Calculated properties

Calculations on [HfF<sub>5</sub>(OH)]²⁻ in aqueous solution (geometry: octahedral, multiplicity: 1) with ωB97M-V/SMD//B3LYP-D4 with no outer waters yield a HOMO energy level (E<sub>HOMO</sub>) of -10.523 eV, an ε<sub>LUMO</sub> (orbital may be diffuse) of 0.982 eV, a continuum-model energy of solvation of -835.9 kJ/mol and a dipole moment relative to the centre of mass of 2.41 D.

With ωB97M-V/SMD//B3LYP-D4 with no outer waters, we obtain for the [MoOF<sub>4</sub>(OH)]⁻ anion in water (geometry: octahedral, multiplicity: 1) a HOMO energy level (E<sub>HOMO</sub>) of -11.951 eV, an ε<sub>LUMO</sub> (orbital may be diffuse) of -1.249 eV, a continuum-model energy of solvation of -229.0 kJ/mol and a dipole moment relative to the centre of mass of 3.52 D.

With ωB97M-V/SMD//B3LYP-D4 with no outer waters, we obtain for [Ti(SO<sub>4</sub>)<sub>2</sub>(H<sub>2</sub>O)<sub>4</sub>]⁰(aq) (pentagonal bipyramidal, singlet, ligand bound by 3 sulfuryl O; ligand, in any protonation state: sulfate) a HOMO energy level (E<sub>HOMO</sub>) of -10.470 eV, an ε<sub>LUMO</sub> (orbital may be diffuse) of -0.937 eV, a continuum-model energy of solvation of -424.3 kJ/mol and a magnitude of the dipole moment of 30.02 D.

With ωB97M-V/SMD//B3LYP-D4 with no outer waters, we obtain for [Co(C<sub>2</sub>H<sub>4</sub>NO<sub>2</sub>)<sub>2</sub>(H<sub>2</sub>O)<sub>2</sub>]⁰(aq) (octahedral, quartet, ligand bound by 2 amine N and 2 carboxyl O; ligand, in any protonation state: glycinate) a HOMO energy level (E<sub>HOMO</sub>) of -9.022 eV, an ε<sub>LUMO</sub> (orbital may be diffuse) of 0.653 eV, a continuum-model energy of solvation of -262.7 kJ/mol and a magnitude of the dipole moment of 22.04 D.

Calculations on [VCl<sub>5</sub>(H<sub>2</sub>O)]⁰(aq) (geometry: octahedral, multiplicity: 1) with ωB97M-V/SMD//B3LYP-D4 with no outer waters yield a HOMO energy level (E<sub>HOMO</sub>) of -10.602 eV, an ε<sub>LUMO</sub> (orbital may be diffuse) of -3.464 eV, a continuum-model energy of solvation of -34.5 kJ/mol and a magnitude of the dipole moment of 4.48 D.

With ωB97M-V/SMD//B3LYP-D4 with no outer waters, we obtain for [Ge(C<sub>4</sub>H<sub>3</sub>O<sub>6</sub>)(OH)<sub>3</sub>]²⁻ in aqueous solution (trigonal bipyramidal, singlet, ligand bound by 1 alcohol O and 1 carboxyl O, protonated at alcohol O; ligand, in any protonation state: L-tartrate) a HOMO energy level (E<sub>HOMO</sub>) of -9.576 eV, an ε<sub>LUMO</sub> (orbital may be diffuse) of 0.766 eV, a continuum-model energy of solvation of -794.8 kJ/mol and a dipole moment relative to the centre of mass of 12.70 D.

Calculations on [Y(C<sub>3</sub>H<sub>2</sub>O<sub>4</sub>)(H<sub>2</sub>O)<sub>5</sub>]+ in aqueous media (capped trigonal prismatic, singlet, ligand bound by 2 carboxyl O; ligand, in any protonation state: malonate) with ωB97M-V/SMD//B3LYP-D4 with no outer waters yield a HOMO energy level (E<sub>HOMO</sub>) of -9.903 eV, an ε<sub>LUMO</sub> (orbital may be diffuse) of 0.400 eV, a continuum-model energy of solvation of -583.7 kJ/mol and a dipole moment relative to the centre of mass of 29.43 D.

Calculations on [In(C<sub>6</sub>H<sub>6</sub>O<sub>7</sub>)(H<sub>2</sub>O)<sub>4</sub>]+ in aqueous media (pentagonal bipyramidal, singlet, ligand bound by 1 alcohol OH and 2 carboxyl O, protonated at carboxyl O and coordinated alcohol O; ligand, in any protonation state: citrate) with ωB97M-V/SMD//B3LYP-D4 with no outer waters yield a HOMO energy level (E<sub>HOMO</sub>) of -10.176 eV, an ε<sub>LUMO</sub> (orbital may be diffuse) of 0.061 eV, a continuum-model energy of solvation of -603.6 kJ/mol and a dipole moment relative to the centre of mass of 32.37 D.

Calculations on [Ca(H<sub>2</sub>PO<sub>4</sub>)(H<sub>2</sub>O)<sub>7</sub>]+ in aqueous media (dodecahedral, singlet, ligand bound by 1 phosphoryl O, protonated at phosphoryl O ×2; ligand, in any protonation state: phosphate) with ωB97M-V/SMD//B3LYP-D4 with no outer waters yield a HOMO energy level (E<sub>HOMO</sub>) of -10.720 eV, an ε<sub>LUMO</sub> (orbital may be diffuse) of 0.389 eV, a continuum-model energy of solvation of -372.1 kJ/mol and a dipole moment relative to the centre of mass of 18.17 D.

With ωB97M-V/SMD//B3LYP-D4 with no outer waters, we obtain for the [CoF<sub>4</sub>(H<sub>2</sub>O)<sub>2</sub>]⁻ anion in water (geometry: octahedral, multiplicity: 1) a HOMO energy level (E<sub>HOMO</sub>) of -10.894 eV, an ε<sub>LUMO</sub> (orbital may be diffuse) of 0.392 eV, a continuum-model energy of solvation of -364.1 kJ/mol and a dipole moment relative to the centre of mass of 9.71 D.

With ωB97M-V/SMD//B3LYP-D4 with no outer waters, we obtain for aqueous [SbF4(OH)2]⁻ (octahedral, singlet) a HOMO energy level (E<sub>HOMO</sub>) of -11.593 eV, an ε<sub>LUMO</sub> (orbital may be diffuse) of 0.072 eV, a continuum-model energy of solvation of -249.1 kJ/mol and a dipole moment relative to the centre of mass of 5.42 D.

With ωB97M-V/SMD//B3LYP-D4 with no outer waters, we obtain for [Pt(CH<sub>3</sub>N<sub>5</sub>)(OH)(H<sub>2</sub>O)<sub>2</sub>]+ in aqueous media (square planar, singlet, ligand bound by 1 ring N, protonated at ring N; ligand, in any protonation state: 5-aminotetrazolate) a HOMO energy level (E<sub>HOMO</sub>) of -9.314 eV, an ε<sub>LUMO</sub> (orbital may be diffuse) of 0.584 eV, a continuum-model energy of solvation of -295.0 kJ/mol and a dipole moment relative to the centre of mass of 1.78 D.

Calculations on aqueous [Zn(H3SiO4)2(H2O)3] (trigonal bipyramidal, singlet, ligand bound by 2 O, protonated at O ×6; ligand, in any protonation state: silicate) with ωB97M-V/SMD//B3LYP-D4 with no outer waters yield a HOMO energy level (E<sub>HOMO</sub>) of -10.258 eV, an ε<sub>LUMO</sub> (orbital may be diffuse) of 0.322 eV, a continuum-model energy of solvation of -258.0 kJ/mol and a magnitude of the dipole moment of 21.12 D.

With ωB97M-V/SMD//B3LYP-D4 with no outer waters, we obtain for [Ge(C<sub>2</sub>H<sub>4</sub>NO<sub>2</sub>)(OH)<sub>3</sub>(H<sub>2</sub>O)]⁰(aq) (distorted octahedral, singlet, ligand bound by 1 amine N and 1 carboxyl O; ligand, in any protonation state: glycinate) a HOMO energy level (E<sub>HOMO</sub>) of -10.419 eV, an ε<sub>LUMO</sub> (orbital may be diffuse) of 0.590 eV, a continuum-model energy of solvation of -177.2 kJ/mol and a magnitude of the dipole moment of 12.46 D.

Calculations on the [Ge(C<sub>4</sub>H<sub>4</sub>O<sub>6</sub>)(OH)<sub>3</sub>(H<sub>2</sub>O)]⁻ anion in water (distorted octahedral, singlet, ligand bound by 1 alcohol O and 1 carboxyl O, protonated at alcohol O and carboxyl O; ligand, in any protonation state: L-tartrate) with ωB97M-V/SMD//B3LYP-D4 with no outer waters yield a HOMO energy level (E<sub>HOMO</sub>) of -9.873 eV, an ε<sub>LUMO</sub> (orbital may be diffuse) of 0.661 eV, a continuum-model energy of solvation of -288.9 kJ/mol and a dipole moment relative to the centre of mass of 5.17 D.

With ωB97M-V/SMD//B3LYP-D4 with no outer waters, we obtain for the aqueous [Al(C<sub>2</sub>H<sub>7</sub>O<sub>7</sub>P<sub>2</sub>)(H<sub>2</sub>O)<sub>4</sub>]²⁺ ion (octahedral, singlet, ligand bound by 2 phosphoryl O, protonated at alcohol O and phosphoryl O ×3; ligand, in any protonation state: 1-hydroxyethane-1,1-diphosphonate) a HOMO energy level (E<sub>HOMO</sub>) of -10.630 eV, an ε<sub>LUMO</sub> (orbital may be diffuse) of 0.319 eV, a continuum-model energy of solvation of -943.0 kJ/mol and a dipole moment relative to the centre of mass of 24.68 D.

With ωB97M-V/SMD//B3LYP-D4 with no outer waters, we obtain for the aqueous [Ga(C<sub>3</sub>H<sub>4</sub>N<sub>2</sub>)<sub>2</sub>(H<sub>2</sub>O)<sub>4</sub>]³⁺ ion (octahedral, singlet, ligand bound by 2 ring N, protonated at ring N ×2; ligand, in any protonation state: pyrazole) a HOMO energy level (E<sub>HOMO</sub>) of -10.292 eV, an ε<sub>LUMO</sub> (orbital may be diffuse) of 0.237 eV, a continuum-model energy of solvation of -1709.6 kJ/mol and a dipole moment relative to the centre of mass of 15.00 D.

With ωB97M-V/SMD//B3LYP-D4 with no outer waters, we obtain for the aqueous [Pd(C<sub>2</sub>H<sub>7</sub>NO)(H<sub>2</sub>O)<sub>2</sub>]²⁺ ion (square planar, singlet, ligand bound by 1 alcohol OH and 1 amine N, protonated at coordinated alcohol O; ligand, in any protonation state: ethanolamine) a HOMO energy level (E<sub>HOMO</sub>) of -10.650 eV, an ε<sub>LUMO</sub> (orbital may be diffuse) of -0.719 eV, a continuum-model energy of solvation of -891.0 kJ/mol and a dipole moment relative to the centre of mass of 4.00 D.

Calculations on aqueous [Zr(C2H3O2)(OH)(H2O)6]²⁺ (dodecahedral, singlet, ligand bound by 1 carboxyl O; ligand, in any protonation state: acetate) with ωB97M-V/SMD//B3LYP-D4 with no outer waters yield a HOMO energy level (E<sub>HOMO</sub>) of -10.762 eV, an ε<sub>LUMO</sub> (orbital may be diffuse) of 0.369 eV, a continuum-model energy of solvation of -948.5 kJ/mol and a dipole moment relative to the centre of mass of 16.18 D.

With ωB97M-V/SMD//B3LYP-D4 with no outer waters, we obtain for aqueous [Zn(H2PO4)2(H2O)3] (trigonal bipyramidal, singlet, ligand bound by 2 phosphoryl O, protonated at phosphoryl O ×4; ligand, in any protonation state: phosphate) a HOMO energy level (E<sub>HOMO</sub>) of -10.614 eV, an ε<sub>LUMO</sub> (orbital may be diffuse) of 0.365 eV, a continuum-model energy of solvation of -248.9 kJ/mol and a magnitude of the dipole moment of 19.29 D.

Calculations on [Ru(C<sub>6</sub>H<sub>5</sub>O<sub>7</sub>)(H<sub>2</sub>O)<sub>3</sub>]⁰(aq) (octahedral, doublet, ligand bound by 1 alcohol O and 2 carboxyl O, protonated at carboxyl O; ligand, in any protonation state: citrate) with ωB97M-V/SMD//B3LYP-D4 with no outer waters yield a HOMO energy level (E<sub>HOMO</sub>) of -8.877 eV, an ε<sub>LUMO</sub> (orbital may be diffuse) of -0.379 eV, a continuum-model energy of solvation of -279.4 kJ/mol and a magnitude of the dipole moment of 20.56 D.

With ωB97M-V/SMD//B3LYP-D4 with no outer waters, we obtain for aqueous [Ru(NH3)2(OH)(H2O)3]⁺ (octahedral, singlet) a HOMO energy level (E<sub>HOMO</sub>) of -7.206 eV, an ε<sub>LUMO</sub> (orbital may be diffuse) of 0.516 eV, a continuum-model energy of solvation of -327.0 kJ/mol and a dipole moment relative to the centre of mass of 7.07 D.

With ωB97M-V/SMD//B3LYP-D4 with no outer waters, we obtain for [ReO<sub>2</sub>Cl<sub>2</sub>(OH)(H<sub>2</sub>O)]⁰(aq) (distorted octahedral singlet complex) a HOMO energy level (E<sub>HOMO</sub>) of -10.560 eV, an ε<sub>LUMO</sub> (orbital may be diffuse) of -1.972 eV, a continuum-model energy of solvation of -65.9 kJ/mol and a magnitude of the dipole moment of 6.67 D.

Calculations on aqueous [RuF2(H2O)4]²⁺ (octahedral, triplet) with ωB97M-V/SMD//B3LYP-D4 with no outer waters yield a HOMO energy level (E<sub>HOMO</sub>) of -12.179 eV, an ε<sub>LUMO</sub> (orbital may be diffuse) of -2.703 eV, a continuum-model energy of solvation of -1080.1 kJ/mol and a dipole moment relative to the centre of mass of 0.00 D.

With ωB97M-V/SMD//B3LYP-D4 with no outer waters, we obtain for [ZnF<sub>3</sub>(OH)]²⁻ in aqueous solution (four-coordinate tetrahedral, total spin 0) a HOMO energy level (E<sub>HOMO</sub>) of -9.866 eV, an ε<sub>LUMO</sub> (orbital may be diffuse) of 0.966 eV, a continuum-model energy of solvation of -906.9 kJ/mol and a dipole moment relative to the centre of mass of 2.36 D.

Calculations on the [PbCl<sub>3</sub>]⁻ anion in water (trigonal pyramidal, S = 0) with ωB97M-V/SMD//B3LYP-D4 with no outer waters yield a HOMO energy level (E<sub>HOMO</sub>) of -9.040 eV, an ε<sub>LUMO</sub> (orbital may be diffuse) of 0.753 eV, a continuum-model energy of solvation of -237.1 kJ/mol and a dipole moment relative to the centre of mass of 11.16 D.

With ωB97M-V/SMD//B3LYP-D4 with no outer waters, we obtain for [As(C<sub>3</sub>H<sub>3</sub>O<sub>4</sub>)(OH)<sub>2</sub>]⁰(aq) (trigonal pyramidal, singlet, ligand bound by 1 carboxyl O, protonated at carboxyl O; ligand, in any protonation state: malonate) a HOMO energy level (E<sub>HOMO</sub>) of -10.399 eV, an ε<sub>LUMO</sub> (orbital may be diffuse) of 0.919 eV, a continuum-model energy of solvation of -101.6 kJ/mol and a magnitude of the dipole moment of 7.97 D.

With ωB97M-V/SMD//B3LYP-D4 with no outer waters, we obtain for aqueous [AuCl(OH)]⁻ (linear, singlet) a HOMO energy level (E<sub>HOMO</sub>) of -8.928 eV, an ε<sub>LUMO</sub> (orbital may be diffuse) of 1.051 eV, a continuum-model energy of solvation of -236.7 kJ/mol and a dipole moment relative to the centre of mass of 1.91 D.

Calculations on aqueous [RuF6]²⁻ (octahedral, triplet) with ωB97M-V/SMD//B3LYP-D4 with no outer waters yield a HOMO energy level (E<sub>HOMO</sub>) of -9.065 eV, an ε<sub>LUMO</sub> (orbital may be diffuse) of -0.777 eV, a continuum-model energy of solvation of -840.0 kJ/mol and a dipole moment relative to the centre of mass of 0.00 D.

With ωB97M-V/SMD//B3LYP-D4 with no outer waters, we obtain for [Ti(C<sub>4</sub>H<sub>5</sub>NO<sub>4</sub>)(OH)<sub>2</sub>(H<sub>2</sub>O)]⁰(aq) (distorted octahedral, singlet, ligand bound by 1 amine N and 2 carboxyl O; ligand, in any protonation state: iminodiacetate) a HOMO energy level (E<sub>HOMO</sub>) of -10.278 eV, an ε<sub>LUMO</sub> (orbital may be diffuse) of 0.121 eV, a continuum-model energy of solvation of -187.5 kJ/mol and a magnitude of the dipole moment of 16.22 D.

With ωB97M-V/SMD//B3LYP-D4 with no outer waters, we obtain for the aqueous [Al(C<sub>5</sub>H<sub>7</sub>O<sub>2</sub>)(H<sub>2</sub>O)<sub>4</sub>]²⁺ ion (octahedral, singlet, ligand bound by 2 carbonyl O; ligand, in any protonation state: acetylacetonate) a HOMO energy level (E<sub>HOMO</sub>) of -9.393 eV, an ε<sub>LUMO</sub> (orbital may be diffuse) of 0.233 eV, a continuum-model energy of solvation of -859.2 kJ/mol and a dipole moment relative to the centre of mass of 11.71 D.

Calculations on [Hf(C<sub>2</sub>F<sub>3</sub>O<sub>2</sub>)(OH)<sub>3</sub>(H<sub>2</sub>O)<sub>2</sub>]⁰(aq) (distorted octahedral, singlet, ligand bound by 1 carboxyl O; ligand, in any protonation state: trifluoroacetate) with ωB97M-V/SMD//B3LYP-D4 with no outer waters yield a HOMO energy level (E<sub>HOMO</sub>) of -10.909 eV, an ε<sub>LUMO</sub> (orbital may be diffuse) of 0.616 eV, a continuum-model energy of solvation of -151.0 kJ/mol and a magnitude of the dipole moment of 8.84 D.